polar o-phase (Pca21) HfO$_2$ (010) film with 6 layers of metal ions and vacuum on both sides, top and bottom surfaces each with 2 adsorbed HCl per 26 Å² cell, polar direction c by one-shot HSE06 on r2SCAN+rVV10 orbitals and geometries (remark: not checked against measurements; sensitive to the arrangement of H; the k-mesh can miss a band edge) => electron affinity from the bulk CBM, averaged over both surfaces 3.24 eV